Calculated properties

- PbSe [Cmcm], +2.4% uniaxial strain along [100]: GFN1-xTB (tight binding) (remark: doubtful: it relaxed to a cell whose proportions differ from the given one's by over 8%) energy relative to the unstrained cell 2.910 meV/atom, uniaxial stress, positive in tension 1.548 GPa
- monoclinic In3AlSc2N6 [C2/m], +2.25% shear strain between [100] and [010]: PET-OMAD-S (machine-learned potential) energy relative to the unstrained cell 2.209 meV/atom, shear stress 2.748 GPa
- trigonal Ge3Si [P3m1], +2.4% biaxial strain in the (0001) plane: AM05 (remark: doubtful) energy relative to the unstrained cell 12.95 meV/atom
- orthorhombic CrYO3 [Pnma], +3% biaxial strain in the (001) plane: PET-OMat-S (machine-learned potential) (remark: not the ground state) energy relative to the unstrained cell 18.49 meV/atom, mean in-plane stress, positive in tension 8.421 GPa
- monoclinic Al4NPAs2 [Cm], +3% biaxial strain in the (001) plane, other dimensions held: DFT-PBEsol energy relative to the unstrained cell 19.33 meV/atom, mean in-plane stress, positive in tension 5.241 GPa
- tetragonal MoW3O12 [P4], +1% uniaxial strain along [001]: SevenNet-0 (machine-learned potential) energy relative to the unstrained cell 0.731 meV/atom, uniaxial stress, positive in tension 1.573 GPa
- trigonal Al2GaIn3P6 [P3m1], +1.12% shear strain between [11-20] and [0001]: GFN1-xTB (tight binding) energy relative to the unstrained cell 0.252 meV/atom, shear stress 0.300 GPa
- monoclinic NiCo3Si8 [C2/m], +0.5% biaxial strain in the (001) plane: SevenNet-0 (machine-learned potential) energy relative to the unstrained cell 0.109 meV/atom, mean in-plane stress, positive in tension 0.310 GPa
- orthorhombic ZrPbO3 [Cmcm], +1.6% uniaxial strain along [100]: DFT-PBEsol energy relative to the unstrained cell 2.437 meV/atom, uniaxial stress, positive in tension 3.615 GPa
- monoclinic Ni6ScC2Te2 [Pm], +2.4% biaxial strain in the (100) plane, other dimensions held: MACE-MPA-0 (machine-learned potential) energy relative to the unstrained cell 7.262 meV/atom, mean in-plane stress, positive in tension 3.196 GPa
- Ge2SiN4 [P21/m], +2% uniaxial strain along [100]: SevenNet-l3i5 (machine-learned potential) energy relative to the unstrained cell 3.066 meV/atom, uniaxial stress, positive in tension 4.189 GPa
- NiCo2SiGe [P-6m2], -1.5% biaxial strain in the (0001) plane: SevenNet-l3i5 (machine-learned potential) energy relative to the unstrained cell 4.586 meV/atom, mean in-plane stress, positive in tension -4.073 GPa
- tetragonal Cu2Mg [I4/mmm], +3% uniaxial strain along [100]: WC (remark: doubtful) energy relative to the unstrained cell -0.092 meV/atom
- monoclinic GaInS3 [C2/m], +2% biaxial strain in the (100) plane, other dimensions held: PET-OMat-S (machine-learned potential) energy relative to the unstrained cell 7.886 meV/atom, mean in-plane stress, positive in tension 2.640 GPa
- monoclinic Ti6Hf2CN3 [C2/m], -1.5% uniaxial strain along [100]: PET-MAD-S 1.6 (machine-learned potential) energy relative to the unstrained cell 1.320 meV/atom, uniaxial stress, positive in tension -1.846 GPa
- hexagonal InN, +3.6% shear strain between [0001] and [1-100]: GFN1-xTB (tight binding) energy relative to the unstrained cell 1.620 meV/atom, shear stress 0.824 GPa
- monoclinic VNb5N3 [Cm], +0.75% biaxial strain in the (001) plane: PET-MAD-S 1.6 (machine-learned potential) energy relative to the unstrained cell 1.266 meV/atom, mean in-plane stress, positive in tension 2.054 GPa
- Fe2Co3PtNi2 [Pmmm], -3% biaxial strain in the (001) plane: EAM (force field) energy relative to the unstrained cell 9.734 meV/atom, mean in-plane stress, positive in tension -5.147 GPa
- hexagonal La2SSe2 [P-6m2], -1.2% biaxial strain in the (10-10) plane: DFT-PBE energy relative to the unstrained cell 2.149 meV/atom, mean in-plane stress, positive in tension -0.809 GPa
- monoclinic Nb3Ta2HfC6 [Cm], +1.5% biaxial strain in the (100) plane: PET-MAD-S 1.6 (machine-learned potential) energy relative to the unstrained cell 6.521 meV/atom, mean in-plane stress, positive in tension 6.201 GPa
- cubic AgTe3 [Im-3m], -0.75% uniaxial strain along [111]: DFT-PBE energy relative to the unstrained cell 0.181 meV/atom, uniaxial stress, positive in tension -0.268 GPa
- Mg2CdZn2Te5 [Imm2], -1.5% biaxial strain in the (010) plane: DFT-PBEsol energy relative to the unstrained cell 3.203 meV/atom, mean in-plane stress, positive in tension -1.095 GPa
- tetragonal SnGeSi14 [P-42m], +3% uniaxial strain along [001]: DFT-PBEsol energy relative to the unstrained cell 6.619 meV/atom, uniaxial stress, positive in tension 3.469 GPa
- hexagonal ThSi [P6_3/mmc], -3% uniaxial strain along [0001]: PET-OMat-S (machine-learned potential) energy relative to the unstrained cell 19.27 meV/atom, uniaxial stress, positive in tension -6.580 GPa